Simulation summary

Within DFT (PBEsol), Ti2AlN [P63/mmc, hexagonal] (+0.5% biaxial strain in the (10-10) plane) is found to have an atomic volume of 13.0 Å³ per atom. CdHfSi2O7 [C2, monoclinic] (-2.4% biaxial strain in the (100) plane) was studied in DFT (PBE), where its calculated Eg equals 3.82 eV. Within GLLB-SC, Cd2ZnS2Se [Imm2, orthorhombic] (-0.8% biaxial strain in the (010) plane) is found to have a calculated direct band gap of 1.895 eV. Within DFT (PBEsol), NbWC [P3m1, trigonal] (-1% uniaxial strain along [11-20]) is found to have an atomic volume of 12.9 Å³ per atom. Within DFT (PBE), NiCuCd4 [P6222, hexagonal] is found to have a net magnetic moment μ of 0.00 Bohr magnetons per atom. BiSb3Se2Te4 [Imm2, orthorhombic] was studied in DFT (PBEsol), where its E_f equals -0.02 eV atom⁻¹. An isolated sheet of ZrSSe was studied in PET-MAD-S 1.6 (machine-learned potential), where its lowest zone-centre optic mode frequency (negative when imaginary) equals 105.3 cm^-1. MgGeN2 [R3m, rhombohedral] (+0.8% biaxial strain in the (0001) plane) was studied in MACE-MPA-0+D3(BJ) (machine-learned potential), where its lowest zone-centre optic mode frequency (negative when imaginary) equals 146.5 cm^-1.